Computed values

hybrid DFT (HSE06) gives O interstitial near the o-Hf0.5Zr0.5O2(100)/a-SiO2 interface (3.0 Å into the orthorhombic Hf0.5Zr0.5O2 from interface 2, bonded to 1 Hf + 2 Zr at charge +1, bonded to 1 Hf + 2 Zr at charge -2, Fermi level at the VBM of orthorhombic Hf0.5Zr0.5O2, against O2 molecules) (remark: one site in one model; includes a wider rearrangement of the stack; the defect moves or rebonds away from this site; its depth differs with its charge; not checked against measurements) a formation energy of the defect with charge q = +1 of -0.14 eV. r2SCAN+rVV10//rev-vdW-DF2 gives the CCHCHCC/Ir(100) adsorption system (remark: the same calculation in rev-vdW-DF2 missed its lab check) a formation energy w.r.t. CH4(g) + H2(g) of 5.33 eV. rev-vdW-DF2 gives CH3CHOH* on I-precovered Mo(110), 5.3 I nm⁻² (1.12 nm² surface supercell) (remark: this method missed its lab check on clean surfaces; the layer rearranges into a higher form than its reference, and a lower one may exist) a formation energy relative to CH4(g), H2O(g) and H2(g) of 1.83 eV and a change in adsorption energy relative to the clean surface (positive = weaker binding) of 0.85 eV. DFT (r2SCAN) gives interstitial O near the interfaces of the Si(001)/SiO2/ZrO2 stack (6.5 Å into the Si from interface 1, the upper (001) face of Si against SiO2, bonded to 2 Si at charge 0, Fermi level at the VBM of Si, against O2 molecules) (remark: one site in one model; not converged with the cell's size; not checked against measurements) a formation energy of the defect with charge q = 0 of -2.94 eV.